Crystal & Case & Functional & Remark & Electron affinity (EA) at the higher-vacuum-level face [eV] & Electron affinity of the surface with the lower vacuum level [eV] & Calculated VBM–CBM gap (counting any surface states) [eV] \\
\hline
free-standing slab model of the anatase (I41/amd) TiO2 (101) surface containing 6 cation layers & 2×1 cell, bare, 2 Dy and 1 V_O per 39 Å² cell with Dy substituted for Ti, dopants in the middle layers & one-shot HSE06 on r²SCAN+rVV10 orbitals and geometries & not checked against measurements; one-shot gaps come out too wide in this compound; the k-mesh can miss a band edge; 4f levels left out & 4.03 & 3.84 & 4.37 \\